DFT results

crystal & system & functional & remark & result \\
\hline
the fcc Al(111) / 8 N atoms per nm² / fcc Al(111) junction & listed from the bottom up, close-packed rows parallel, the two leads aligned & r2SCAN + Landauer transport & this method missed its lab check on sharp joins of pure metals; an idealized interface & specific resistance 0.885 fΩ m²; mean electron reflection probability 55.3 %; Landauer conductance per area 0.6255 ×10¹⁵ S/m² \\
W/B/W sandwich with bcc (110) leads and an B coverage of 7 atoms/nm² & bottom layer named first, in-plane close-packed directions parallel & PBEsol with spin–orbit coupling + Landauer transport & the same calculation in r2SCAN missed its lab check on sharp joins of pure metals; an idealized interface & specific resistance 0.580 fΩ m²; mean electron reflection probability 30.2 %; Landauer conductance per area 0.5211 ×10¹⁵ S/m² \\
the bcc Mo(110) / 28.4 O atoms per nm² / fcc Cu(111) junction & listed from the bottom up, matched at 11:14 surface cells, strained by up to 1.7%, each crystal's close-packed rows turned from the last one's by 4° & r2SCAN + Landauer transport & this method missed its lab check on sharp joins of pure metals; an idealized interface & specific resistance 6.99 fΩ m²; mean electron reflection probability (incident from the lower Mo) 89.0 %; mean electron reflection probability (incident from the upper Cu) 88.6 %; Landauer conductance per area 0.1270 ×10¹⁵ S/m² \\
bcc Mo(110) / 7.1 O atoms per nm² / bcc W(110) junction & listed bottom to top, strain ≤ 0.3%, close-packed rows parallel & PBEsol + Landauer transport & the same calculation in r2SCAN missed its lab check on sharp joins of pure metals; an idealized interface & specific resistance 1.08 fΩ m²; mean electron reflection probability (incident from the lower Mo) 59.2 %; mean electron reflection probability (incident from the upper W) 45.3 %; Landauer conductance per area 0.4855 ×10¹⁵ S/m² \\
the Σ27 (552)[1-10] symmetric tilt grain boundary in CsCl-type IrAl & - & r2SCAN + Landauer transport & this method missed its lab check on pure metals' clean boundaries; a lower structure may exist; may not be converged & specific resistance 13.2 fΩ m²; mean electron reflection probability 80.3 %; Landauer conductance per area 0.06080 ×10¹⁵ S/m² \\
fcc Ir(111)/bcc Mo(110)/fcc Ir(111) sandwich with 4 atomic layers of Mo & bottom-to-top order, 15:14:15 commensurate interface supercell (surface cells per layer), max. strain 1.4%, layer-to-layer twist of close-packed rows 11°, then 11°, top and bottom electrodes aligned & LAK + Landauer transport & the same calculation in r2SCAN missed its lab check on sharp joins of pure metals; an idealized interface & specific resistance 1.81 fΩ m²; mean electron reflection probability 77.0 %; Landauer conductance per area 0.4263 ×10¹⁵ S/m² \\
extrinsic stacking fault on (1 1 1) with displacement vector 1/6[1 1 -2] on each of two planes in fcc Ir & - & PBEsol with spin–orbit coupling + Landauer transport & the same calculation in r2SCAN missed its lab check & specific resistance 0.177 fΩ m²; mean electron reflection probability 24.4 %; Landauer conductance per area 1.373 ×10¹⁵ S/m² \\
CsCl-type RuAl(110) / C11b MoSi2(110) junction & sequence from the lowest layer up, 11:8 near-coincidence of surface cells, strains within 2.1%, 13° rotation between one crystal's close-packed rows and the next's & LAK + Landauer transport & the same calculation in r2SCAN missed its lab check on sharp joins of pure metals; an idealized interface; sensitive to the cell, as the crystal has few channels & specific resistance 12.2 fΩ m²; mean electron reflection probability (incident from the lower RuAl) 95.7 %; mean electron reflection probability (incident from the upper MoSi2) 44.0 %; Landauer conductance per area 0.05718 ×10¹⁵ S/m² \\
hcp Hf (31$\bar{4}$3) twin boundary & - & PBEsol with spin–orbit coupling + Landauer transport & the same calculation in r2SCAN missed its lab check; may depend on the cell's size & specific resistance 3.06 fΩ m²; mean electron reflection probability 61.3 %; Landauer conductance per area 0.2004 ×10¹⁵ S/m² \\
Sc-rich antiphase boundary on (1 0 0) with displacement vector 1/2[1 -1 0] in L12 Al3Sc & - & LAK + Landauer transport & the same calculation in r2SCAN missed its lab check on pure metals' clean boundaries & specific resistance 2.56 fΩ m²; mean electron reflection probability 59.7 %; Landauer conductance per area 0.2336 ×10¹⁵ S/m² \\
(221)[1$\bar{1}$0] symmetric tilt GB in C11b-structure WSi$_2$ & - & LAK + Landauer transport & the same calculation in r2SCAN missed its lab check on pure metals' clean boundaries; sensitive to the cell, as the crystal has few channels & specific resistance 18.5 fΩ m²; mean electron reflection probability 70.8 %; Landauer conductance per area 0.03821 ×10¹⁵ S/m² \\
Au(111)/Ru(0001) interface (fcc/hcp) & sequence from the lowest layer up, 13:16 near-coincidence of surface cells, strains within 1.4%, 14° rotation between one crystal's close-packed rows and the next's & PBEsol + Landauer transport & the same calculation in r2SCAN missed its lab check; an idealized interface & specific resistance 1.36 fΩ m²; mean electron reflection probability (incident from the lower Au) 47.6 %; mean electron reflection probability (incident from the upper Ru) 73.8 %; Landauer conductance per area 0.4455 ×10¹⁵ S/m² \\